First-principles data

## Si0.5Ge0.5(100)-(2×1), with one Cl on each dimer atom, etch step (*Ge)2SiCl2 + H(g) → (*Ge)SiHCl2 + *Ge• (H• breaking the Si-Ge back bond, from the Si side; once the site has reacted with 1 Cl2), at a site with one Si that starts bonded to Cl at 2.03, Cl at 2.09, Ge at 2.37 and Ge at 2.43 Å, whose 2.43 Å bond breaks, 1.22 nm² cell
r2SCAN+rVV10 results
remark: includes the strain of a crowded layer; one random arrangement of the alloy; the saddle may be that of another motion
Si-H distance at the transition state (a bond that the reaction forms): 2.79 Å
Si-Ge distance at the transition state (a bond that the reaction breaks): 2.43 Å